Co3Cu3NiZn (#187); DFT (LDA); energy of formation: 0.07 eV/atom
CoNi2Pt (#47); DFT-PBE; energy of formation: -0.04 eV/atom